{"compound": "F diffusion along the Σ3 (110) twist grain boundary in bcc W", "method": "RPBE", "remark": "the same calculation in r2SCAN missed its lab check", "energy of the substitutional F above the most stable state of F there [eV]": 0.00, "energy of the interstitial F above the most stable state of F there [eV]": 0.57}